Computed values

At the HSE06 hybrid DFT level, missing O atom near the interface of amorphous ZrO₂ with amorphous Al₂O₃ (0.0 Å into the amorphous Al2O3 from interface 1, at a site bonded to 2 Al + 1 Zr) (remark: one site in one model; shallow levels aren't counted; a lower structure may be missing) shows a stable charge with the Fermi level at the VBM of amorphous ZrO2 of 2 e and a stable charge with the Fermi level at the CBM of amorphous ZrO2 of 0.00 e.